First-principles data

According to PBEsol, rhombohedral Al2In3N2P3 (#160) (remark: without LO-TO splitting) has a highest Γ-point phonon frequency of 684 1/cm.